half-Heusler NiZnSb, +0.5% uniaxial strain along [111] | PET-MAD-S 1.6 (machine-learned potential) | energy relative to the unstrained cell: 0.148 meV/atom | uniaxial stress, positive in tension: 0.625 GPa
ordered In0.25Sc0.75N (No. 187), +1.5% shear strain between [11-20] and [0001] | MACE-MPA-0 (machine-learned potential) | energy relative to the unstrained cell: 1.011 meV/atom | shear stress: 1.568 GPa
LiPb2O6I (No. 225), -3% biaxial strain in the (111) plane | PET-MAD-S 1.6 (machine-learned potential) | energy relative to the unstrained cell: 16.21 meV/atom | mean in-plane stress, positive in tension: -7.090 GPa
ScGaAl2O6 (No. 146), +4.5% biaxial strain in the (0001) plane | CHGNet 0.3.0 (machine-learned potential) | energy relative to the unstrained cell: 44.46 meV/atom | mean in-plane stress, positive in tension: 16.05 GPa
LiAg3O2 (Ibam), +0.75% biaxial strain in the (001) plane | DFT-PBEsol | energy relative to the unstrained cell: 0.490 meV/atom | mean in-plane stress, positive in tension: 0.993 GPa
GaAlO3 (Cm), +1% uniaxial strain along [001] | DFT-PBEsol | energy relative to the unstrained cell: 0.706 meV/atom | uniaxial stress, positive in tension: 2.394 GPa
NiSnAs2 (R3m), +2% uniaxial strain along [11-20] | PET-OMAD-S (machine-learned potential) | energy relative to the unstrained cell: 1.409 meV/atom | uniaxial stress, positive in tension: 1.012 GPa
ZrTiO4 (I-4m2), -1% biaxial strain in the (001) plane | PET-OMat-S+D3(BJ) (machine-learned potential) | energy relative to the unstrained cell: 2.214 meV/atom | mean in-plane stress, positive in tension: -2.727 GPa
ordered BaZr0.5Ti0.5O3 (No. 123), +3% shear strain between [001] and [110] | rigid-ion Morse (force field) | energy relative to the unstrained cell: 3.918 meV/atom | shear stress: 3.044 GPa
GaS (gallium(II) sulfide) (No. 166), -2.4% biaxial strain in the (0001) plane | SevenNet-0+D3(BJ) (machine-learned potential) | energy relative to the unstrained cell: 10.71 meV/atom | mean in-plane stress, positive in tension: -3.508 GPa
ordered SnGe1.5Si0.5N4 (No. 8), +0.5% biaxial strain in the (001) plane | DFT-r2SCAN | energy relative to the unstrained cell: 0.962 meV/atom | mean in-plane stress, positive in tension: 2.744 GPa
ScBN2 (No. 8), +2% biaxial strain in the (001) plane | DFT-PBE | energy relative to the unstrained cell: 6.083 meV/atom | mean in-plane stress, positive in tension: 4.969 GPa
Ge7Si5 (No. 8), +3% shear strain between [001] and [010] | GFN1-xTB (tight binding) | energy relative to the unstrained cell: 2.285 meV/atom | shear stress: 1.044 GPa
rutile magnesium fluoride, -4.5% uniaxial strain along [100], other dimensions held | SevenNet-0 (machine-learned potential) | energy relative to the unstrained cell: 9.367 meV/atom | uniaxial stress, positive in tension: -6.013 GPa
ordered Mg0.5Zn0.5WO4 (No. 3), +3% biaxial strain in the (001) plane, other dimensions held | PET-OMAD-S (machine-learned potential) | energy relative to the unstrained cell: 17.17 meV/atom | mean in-plane stress, positive in tension: 7.580 GPa
ordered Ta0.5Nb0.5P (No. 44), +1% uniaxial strain along [100] | MACE-MPA-0 (machine-learned potential) | energy relative to the unstrained cell: 1.445 meV/atom | uniaxial stress, positive in tension: 2.968 GPa
Ag2CuSn (No. 25), -1% biaxial strain in the (001) plane | DFT-PBE | energy relative to the unstrained cell: 1.380 meV/atom | mean in-plane stress, positive in tension: -1.111 GPa
Ba2ZrSnO6 (No. 225), -0.75% uniaxial strain along [111] | DFT-PBE | energy relative to the unstrained cell: 0.608 meV/atom | uniaxial stress, positive in tension: -1.632 GPa
Mg2SiO4 (magnesium orthosilicate) (No. 227), +3.6% shear strain between [001] and [110] | MACE-MPA-0 (machine-learned potential) | energy relative to the unstrained cell: 4.786 meV/atom | shear stress: 4.365 GPa
NaCl-type magnesium telluride, +0.5% biaxial strain in the (001) plane | PET-OMAD-S+D3(BJ) (machine-learned potential) | energy relative to the unstrained cell: 0.485 meV/atom | mean in-plane stress, positive in tension: 0.620 GPa
ice VIII (water), +1.8% shear strain between [110] and [001] | SevenNet-0+D3(BJ) (machine-learned potential) | energy relative to the unstrained cell: 0.059 meV/atom | shear stress: 0.167 GPa
Zr2VWSe8, two-dimensional structure, +3.6% biaxial strain in its plane | MACE-MPA-0 (machine-learned potential) (remark: not the ground state) | energy relative to the unstrained cell: 19.40 meV/atom | mean in-plane stress, positive in tension: 2.057 N/m
Mo6Cu7 (No. 166), +2% biaxial strain in the (0001) plane | MACE-MPA-0 (machine-learned potential) | energy relative to the unstrained cell: 12.97 meV/atom | mean in-plane stress, positive in tension: 7.387 GPa
ordered Ga1.5Al0.5O3 (No. 146), -1.5% biaxial strain in the (0001) plane | PET-OMAD-S (machine-learned potential) | energy relative to the unstrained cell: 6.388 meV/atom | mean in-plane stress, positive in tension: -7.242 GPa